{"formula": "K5Na3Mo4O16", "sg": "P1", "case": "interstitial Na", "xc": "r²SCAN with HSE06 band edges", "remark": "further charges may be stable", "donor level (1+/0) above Ev [eV]": 4.01, "donor level (1+/0) below Ec [eV]": 1.87}
{"formula": "monoclinic ordered Hf₀.₅Zr₀.₅O₂", "sg": "Pc, #7", "case": "Sc(Hf)–Vac(O) center, atomically ordered alloy", "xc": "r²SCAN", "double donor level (2+/1+) above Ev [eV]": -0.22, "donor level (1+/0) above Ev [eV]": 3.25, "acceptor level (0/1-) above Ev [eV]": 3.49, "double acceptor level (1-/2-) above Ev [eV]": 4.45, "triple acceptor level (2-/3-) above Ev [eV]": 4.59}
{"formula": "α-Al₂O₃", "case": "Zn(Al)–Vac(O) center", "xc": "HSE", "remark": "at or just beyond a band edge in HSE06", "double acceptor level (1-/2-) above Ev [eV]": 8.19, "double acceptor level (1-/2-) below Ec [eV]": -0.08}
{"formula": "monoclinic Ba₂BiSbO₆", "sg": "C2/m, #12", "case": "Si(Sb) center", "xc": "r²SCAN with HSE06 band edges", "transition level (1+/1-) above Ev [eV]": 0.74, "transition level (1+/1-) below Ec [eV]": 2.07}
{"formula": "2H-AgCoO₂", "sg": "P6₃/mmc, #194", "case": "C(O) center", "xc": "r²SCAN with HSE06 band edges", "double acceptor level (1-/2-) above Ev [eV]": 2.44, "double acceptor level (1-/2-) below Ec [eV]": 0.33}
{"formula": "tetragonal Li₂SrGeS₄", "sg": "I-42m, #121", "case": "Vac(S) center", "xc": "DD-RSH-CAM", "remark": "further charges may be stable", "double donor level (2+/1+) above Ev [eV]": 1.59, "double donor level (2+/1+) below Ec [eV]": 2.54, "donor level (1+/0) above Ev [eV]": 1.73, "donor level (1+/0) below Ec [eV]": 2.40}
{"formula": "tetragonal Hf₃SiO₈", "sg": "I-42m, #121", "case": "Vac(Hf) center, Wyckoff 4d, x = 0, y = 0.5, z = 0.25", "xc": "r²SCAN with HSE06 band edges", "remark": "further charges may be stable", "transition level (3-/4-) above Ev [eV]": 1.70, "transition level (3-/4-) below Ec [eV]": 4.61}
{"formula": "cubic Sr₂NF", "sg": "Fd-3m, #227", "case": "C(N) center", "xc": "HSE", "donor level (1+/0) above Ev [eV]": 1.03, "donor level (1+/0) below Ec [eV]": 1.42, "acceptor level (0/1-) above Ev [eV]": 1.93, "acceptor level (0/1-) below Ec [eV]": 0.52}